## gas-phase dissociation IrCp(CO)(NMe3) → IrCp(CO) + NMe3
ωB97M-V//ωB97X-D3(BJ) results
remark: not checked against measurements; a ground state's spin is unsure
D_0: 1.74 eV

## WOF4* + SiI3* -> WOF3* + SiFI3* on Si-terminated tetragonal WSi2 (112)
r2SCAN+rVV10//rev-vdW-DF2 results
remark: this method puts whole depositions too far uphill
reaction energy relative to isolated adsorbed species, without coadsorbate interactions: -1.18 eV

## amorphous InGaO_x (In/Ga = 1/1), In atom (bonded to 4 O; to 5 O without the defect; 2.25 Å from the defect) at an O vacancy holding two H (charge +2; as one H on metal and a hydroxyl; the missing O was bonded to 2 In and 1 Ga; nearest metals Ga at 1.9 Å, In at 2.3 Å, In at 2.3 Å, Ga at 3.6 Å and In at 3.7 Å)
r²SCAN results
remark: not checked against measurements; a learned potential made the glass; without the cell's charged background, about 0.2 eV higher per unit of positive charge; with the core hole its sign may differ
initial-state In 1s core-level binding energy shift relative to the In average in the defect-free film: 0.81 eV
defect-induced initial-state shift in the In 1s binding energy of the same atom: 0.81 eV

## Cu (space group Fm$\bar{3}$m, no. 225), Pd_Cu at the (111) CTB
PBEsol on r2SCAN geometries results
remark: not checked against measurements
ΔE$_{seg}$ (site adjacent to the fault plane, nearest position, negative = segregation favored): 0.002 eV
ΔE$_{seg}$ (most favorable site near the fault, negative = segregation favored): -0.001 eV